We ran PBE0-D3(BJ) on r²SCAN+rVV10 geometries on one triplet O2 molecule in amorphous As2Se3 network (most stable location in one simulation box, center-to-nearest-atom distance in undisturbed glass: 2.81 Å, shortest contact: O···Se 3.37 Å) (remark: not checked against measurements; a learned potential made the glass; the search can miss sites where the gas takes an electron or reacts) and found that its energy of solution from the gas phase (negative if energetically favourable) is -0.16 eV.
We ran optB86b-vdW on r²SCAN geometries on rhenium substituting for silicon (Re_Si) in titanium carbosilicide [#194] (remark: not checked against measurements) and found that its solution energy of Re relative to bulk Re and bulk Si is 1.83 eV.